Simulation summary

1. fluorinated monoclinic HfO2(-111), with 18.3 F per nm², reaction Hf(OiPr)4* → Hf vacancy + Hf(OiPr)4(g) at a top Hf atom (originally bonded to 6 F; already out on the surface, 6.3 Å from its lattice site), in a rebuilt form of the surface, 1.31 nm² cell: ωB97M-V//r2SCAN+rVV10 (remark: not checked against measurements; includes a rearrangement of the surface; the surface has many rebuilt forms, and lower ones may exist; the surface is metastable, as it has a lower form) desorption energy of the etch product 4.39 eV